Calculated properties

Task: estimate the r²SCAN+rVV10 on r²SCAN geometries result for (10-10) cleavage through a layer of interstitial H in AlN (aluminium nitride) (space group P6_3mc) (wurtzite structure, 1.62 H per nm² or 1 per 4 primitive cells of the plane, neutral cell, cut between atomic planes 1.79 Å apart, with Al and N outermost on both sides) (remark: not checked against measurements).
Answer: change in the rigid work of separation per H atom (from the pure crystal's) -1.10 eV, peak traction (in rigid separation, estimated at r2SCAN's peak opening) 43.8 GPa and relative change in the peak traction (from the pure crystal's, estimated at r2SCAN's peak opening) -3.4 %

Q: What does transition-state theory on optB88-vdW//r²SCAN+rVV10 (no better than guessing on published processes) give for the initial uptake of tricarbonyl(trimethylenemethane)ruthenium after the inhibitor butanal (100 Pa; a layer with a one-molecule gap in each cell wherever it stays) on clean TiN(100) versus amorphous SiO2 with a surface OH density of 4.1 per nm² (precursor at 10 Pa) (remark: r2SCAN+rVV10 missed its lab check on sticking probabilities; first steps on ideal surfaces, not a film's selectivity; one patch of a glass that a learned potential made; the reference surface relaxed to a lower form; the slab has a lower form; this approach missed its lab check on selectivity; uptake on TiN(100) is rough)?
A: The log10 of the uptake rate on TiN(100) over that on SiO2 (150 °C) is -21.2.

Task: estimate the HSE06 on r²SCAN+rVV10 geometries result for the 180° domain wall on (31-40) in wurtzite SiC (an IDB* with a kink every 3½ cells, whose step moves those kinks, at -2% biaxial strain across the polar axis) (remark: not checked against measurements; small changes of the gap are unreliable).
Answer: computed band gap (of a single domain, on the supercell's k-mesh) 3.0 eV, computed band gap (with the walls, on the supercell's k-mesh) 3.1 eV, valence band edge relative to a single domain's -0.03 eV and conduction band edge relative to a single domain's 0.09 eV

Task: estimate the RPBE on rescaled r²SCAN geometries result for a free-standing 0.96 nm diameter [111] nanowire of RhAl (space group Pm-3m) (28 atoms per repeat, as Al14Rh14, 300 K, current along the wire) (remark: not checked against measurements).
Answer: ballistic conductance (Fermi level shifted by -0.2 eV) 1.87 G₀, ballistic conductance (Fermi level shifted by -0.1 eV) 3.22 G₀, ballistic conductance (Fermi level shifted by +0.1 eV) 3.07 G₀ and ballistic conductance (Fermi level shifted by +0.2 eV) 3.73 G₀

Task: estimate the rev-vdW-DF2//r²SCAN+rVV10 result for the reaction Co(Me2amd)* → Co(Me2amd)(g) (Me2amd = N,N'-dimethylacetamidinate) at the added Co atom (originally bonded to 3 Co) on Co(0001) with an adatom (1.31 nm² cell) (remark: not checked against measurements; a state may be metastable).
Answer: desorption energy of the etch product 4.29 eV

Q: What does HSE06 on r²SCAN geometries give for an O atom (bonded to 3 In; 3.77 Å from the defect) at interstitial H (charge -1; as a hydroxyl; nearest metals In at 2.6 Å, In at 2.8 Å, In at 2.8 Å, In at 2.9 Å and Ga at 3.0 Å) in indium gallium oxide (amorphous, 3 In per 1 Ga) (remark: such values missed their lab check; a learned potential made the glass; the structure isn't a minimum in HSE06; it may ionize in a larger cell; metals trap two of the electrons, and in HSE06 such forms are almost never as stable as charge +1; includes a lasting rearrangement of the glass)?
A: The quadrupole coupling C_Q of ¹⁷O is 5.36 MHz.

Task: estimate the PBE0-D3(BJ) result for the gas-phase reaction MoF3 → MoF2 + F.
Answer: reaction enthalpy at 298 K 517.1 kJ/mol and reaction entropy at 298 K and 1 bar 138 J/(mol K)

Task: estimate the PBE0-D3(BJ)//ωB97X-D3(BJ) result for gaseous RuO⁺ (doublet, cation of: ruthenium monoxide) (remark: a ground state's spin is unsure).
Answer: electronic energy of the quartet relative to the doublet -0.22 eV

Q: What does HISS give for a single Cl-for-O substitution in an amorphous oxide with cation composition In:Ga:Zn = 4:1:1 (mean over sites) (remark: a learned potential made the glass; not checked against measurements; the sites that gave a value needn't be typical)?
A: The reaction energy of filling the O vacancy (negative if favourable) (from ½Cl2, charge +2 when empty and +1 when filled, Fermi level at the conduction band minimum) is -1.55 eV.

Task: estimate the a collision-limit estimate on ωB97M(2)//PBE0-D3(BJ) result for the gas-phase reaction MoF2Cl3 → MoFCl3 + F (remark: not checked against measurements).
Answer: log10 of an upper bound on the high-pressure rate constant in s⁻¹ (200 °C) -20.7, log10 of an upper bound on the high-pressure rate constant in s⁻¹ (300 °C) -14.1 and log10 of an upper bound on the high-pressure rate constant in s⁻¹ (400 °C) -9.4

Task: estimate the transition-state theory on r²SCAN+rVV10 result for the reaction Ru(tmm)(CO)3 → Ru(tmm)(CO)2* + CO (Ru(tmm)(CO)3 = tricarbonyl(trimethylenemethane)ruthenium) at a full inhibitor layer of butylphosphonic acid (bound by BuPO3H2 + OH* → PC4H10O3* + H2O; 4.5 per nm²), less one molecule per cell, on hydroxylated m-ZrO2(-111) with 4.5 bridging OH/nm² (1.33 nm² cell, gas at 10 Pa) (remark: not checked against measurements; a surface atom is drawn up, over an unknown barrier; from a constrained structure, not a true saddle; the final products' energy is unknown; the reference layer relaxed to a lower form; with estimated vibrations).
Answer: log10 of the net rate per site in s⁻¹, ignoring competing reactions (150 °C) -69.3, log10 of the net rate per site in s⁻¹, ignoring competing reactions (250 °C) -56.2 and log10 of the net rate per site in s⁻¹, ignoring competing reactions (350 °C) -47.3

Task: estimate the r²SCAN+rVV10 result for a free-standing (001) film of 6 cation layers cut from θ (C2/m) Al2O3 (indexed on a 11.8 × 2.9 × 5.6 Å cell, 2×1 cell, with 2 HCl taken up on each face per 34 Å² cell) (remark: the same calculation in HSE06 missed its lab check; sensitive to the arrangement of H; the k-mesh can miss a band edge).
Answer: ionisation energy (from the bulk band edge, mean of both faces) 8.28 eV